| Crystal | Symmetry | Method | Result | observed |
|---|---|---|---|---|
| BaGeSe2 | Pmc21 | r2SCAN meta-GGA | refractive indices for light polarised (along a) 3.265; refractive indices for light polarised (along b) 2.709; refractive indices for light polarised (along c) 2.659 | - |
| ZnSnP2 | P-4m2 | r2SCAN meta-GGA | refractive indices for light polarised (across c) 3.256; refractive indices for light polarised (along c) 3.283 | - |
| AgGaSeS | Cc | r2SCAN meta-GGA | refractive indices for light polarised (at θ = 27° from z and φ = 180° from x) 2.586; refractive indices for light polarised (along b) 2.648; refractive indices for light polarised (at θ = 63° from z and φ = 0° from x) 2.667 | - |
| TlNO2 | P3121 | r2SCAN meta-GGA | refractive indices for light polarised (across c) 2.016; refractive indices for light polarised (along c) 2.047 | - |
| Hf2P2O12S | Cc | r2SCAN meta-GGA | refractive indices for light polarised (at θ = 10° from z and φ = 0° from x) 1.625; refractive indices for light polarised (along b) 1.648; refractive indices for light polarised (at θ = 80° from z and φ = 180° from x) 1.649 | - |
| TiO7I2 | Cmc21 | r2SCAN meta-GGA | refractive indices for light polarised (along a) 1.985; refractive indices for light polarised (along b) 2.127; refractive indices for light polarised (along c) 2.296 | - |
| CoYSrO4 | I4mm | r2SCAN meta-GGA | refractive indices for light polarised (across c) 2.453; refractive indices for light polarised (along c) 2.333 | - |
| ScAlSe3 | Ama2 | r²SCAN and r²SCAN+rVV10 | refractive indices for light polarised (along a) 2.573; refractive indices for light polarised (along b) 2.144; refractive indices for light polarised (along c) 2.563 | - |
| RbCO2N5 | Cc | r2SCAN meta-GGA | refractive indices for light polarised (at θ = 28° from z and φ = 180° from x) 1.491; refractive indices for light polarised (along b) 1.571; refractive indices for light polarised (at θ = 62° from z and φ = 0° from x) 1.599 | - |
| Ag2Cu2TiS4 | I-42m | r2SCAN meta-GGA | refractive indices for light polarised (across c) 2.732; refractive indices for light polarised (along c) 2.659 | - |
| NbScMg2O6 | R3 | r2SCAN meta-GGA | refractive indices for light polarised (across c) 2.062; refractive indices for light polarised (along c) 2.020 | - |
| InSb4F13 | I-4 | r2SCAN meta-GGA | refractive indices for light polarised (across c) 1.681; refractive indices for light polarised (along c) 1.713 | - |
| Nb2P4O15 | P21 | r2SCAN meta-GGA | refractive indices for light polarised (at θ = 32° from z and φ = 0° from x) 1.671; refractive indices for light polarised (along b) 1.676; refractive indices for light polarised (at θ = 58° from z and φ = 180° from x) 1.711 | - |
| AgCdAlTe3 | Cm | r2SCAN meta-GGA | refractive indices for light polarised (along b) 2.757; refractive indices for light polarised (at θ = 65° from z and φ = 0° from x) 2.775; refractive indices for light polarised (along c) 2.794 | - |
| HgGa4P4Se | R3m | r2SCAN meta-GGA | refractive indices for light polarised (across c) 3.092; refractive indices for light polarised (along c) 3.200 | - |
| α-HC(NH2)2SnI3 | Amm2 | r2SCAN meta-GGA | refractive indices for light polarised (along a) 2.602; refractive indices for light polarised (along b) 2.482; refractive indices for light polarised (along c) 2.529 | - |
| alpha-ZnCl2 | - | r2SCAN meta-GGA | refractive indices for light polarised (across c) 1.720; refractive indices for light polarised (along c) 1.753 | refractive index 1.687 (α, at 589 nm, in the basal plane), refractive index 1.713 (α, at 589 nm, along c) |
| Sn3SrCs4Se9 | R3 | r²SCAN and r²SCAN+rVV10 | refractive indices for light polarised (across c) 2.216; refractive indices for light polarised (along c) 2.216 | - |
| SrGeN2 | I-42d | r2SCAN meta-GGA | refractive indices for light polarised (across c) 2.332; refractive indices for light polarised (along c) 2.222 | - |
| MgCaSrBaSi2O8 | P3m1 | r2SCAN meta-GGA | refractive indices for light polarised (across c) 1.763; refractive indices for light polarised (along c) 1.806 | - |
| Y7LaO12 | I212121 | r2SCAN meta-GGA | refractive indices for light polarised (along a) 1.949; refractive indices for light polarised (along b) 1.944; refractive indices for light polarised (along c) 1.950 | - |
| C4H6ClLiN2 | Pca21 | r2SCAN meta-GGA | refractive indices for light polarised (along a) 1.502; refractive indices for light polarised (along b) 1.586; refractive indices for light polarised (along c) 1.442 | - |
| Sn3GeS4 | Pm | r²SCAN and r²SCAN+rVV10 | refractive indices for light polarised (at θ = 79° from z and φ = 180° from x) 3.341; refractive indices for light polarised (at θ = 11° from z and φ = 0° from x) 3.528; refractive indices for light polarised (along b) 3.602 | - |
| Al2Zn3Se6 | R3 | r2SCAN meta-GGA | refractive indices for light polarised (across c) 2.397; refractive indices for light polarised (along c) 2.426 | - |